wurtzite AlN (P63mc), Li on Al's site next to O on N's site, charge +1, spin 1, about Cs symmetry, nucleus: N with 4 Al at 1.88 to 1.90 Å, 2.93 Å from the atom with the most spin, mean of 2 alike by r2SCAN on HSE06 geometries (remark: in a test radical the isotropic part was over 25% off the all-electron value) => a<sub>iso</sub>(¹⁴N) 1.71 MHz, ¹⁴N anisotropic hyperfine constant b (A∥ = a + 2b) 1.33 MHz
h-boron nitride (P6<sub>3</sub>/mmc, hexagonal), Be–Si defect pair (Be<sub>B</sub>–Si<sub>B</sub>), at the measured lattice, charge +1, spin 1/2, about C1 symmetry, nucleus: N with 3 B at 1.43 to 1.46 Å, 2.44 Å from the atom with the most spin by DD-PBE0 on HSE06 geometries => a<sub>iso</sub>(¹⁴N) 1.88 MHz, ¹⁴N anisotropic hyperfine constant b (A∥ = a + 2b) 2.58 MHz, quadrupolar coupling constant C<sub>Q</sub> for nitrogen-14 -0.50 MHz, site spin magnetisation (Voronoi-cell integration) 0.050 electrons
gallium nitride (GaN), Be–Mg defect pair (Be<sub>Ga</sub>–Mg<sub>Ga</sub>), charge -1, spin 1/2, about C1 symmetry, nucleus: N with 1 Be at 1.83 Å and 3 Ga at 1.94 to 1.96 Å, 2.79 Å from the atom with the most spin by DD-PBE0 on HSE06 geometries => a<sub>iso</sub>(¹⁴N) 13.0 MHz, ¹⁴N anisotropic hyperfine constant b (A∥ = a + 2b) 5.98 MHz, site spin magnetisation (Voronoi-cell integration) 0.114 electrons
β-silicon nitride (P6<sub>3</sub>/m, hexagonal), Al–Ti defect pair (Al<sub>Si</sub>–Ti<sub>Si</sub>), charge 0, spin 1/2, about C1 symmetry, nucleus: N with 3 Si at 1.74 to 1.76 Å, 2.8 Å from the atom with the most spin by HSE06 => a<sub>iso</sub>(¹⁴N) 8.02 MHz, ¹⁴N anisotropic hyperfine constant b (A∥ = a + 2b) 6.78 MHz, quadrupolar coupling constant C<sub>Q</sub> for nitrogen-14 -1.19 MHz, η<sub>Q</sub> 0.06, site spin magnetisation (Voronoi-cell integration) 0.119 electrons, PAW-sphere s spin population of the atom 0.004 electrons